Simulation summary

Task: estimate the r²SCAN result for Al1 C2 Ge1 Ta4 [No. 187].
Answer: quadrupole coupling size (Ge) 59.5 MHz, highest NQR line (Ge) 9.91 MHz and field gradient Vzz (C) 0.01 ×10²¹ V/m²

Task: estimate the r²SCAN result for Eu1 H2 K3 O10 Si3 [No. 62].
Answer: elastic constant (C11) 126 GPa, elastic constant (C12) 33.5 GPa, elastic constant (C13) 32.2 GPa, elastic constant (C22) 63.0 GPa, elastic constant (C23) 23.9 GPa and elastic constant (C33) 108 GPa

Task: estimate the r²SCAN result for Sc2MnSi2 [P4/mbm].
Answer: permittivity at 633 nm (ε1) 5.1 and permittivity at 633 nm (ε2) 14

Q: What does r²SCAN give for B1 Cl6 Sc4 [No. 55]?
A: The absorption of a small sphere in water (400 to 700 nm) is 14 μm²/μm³ and the absorption of a small sphere in water (700 to 1350 nm) is 4.0 μm²/μm³.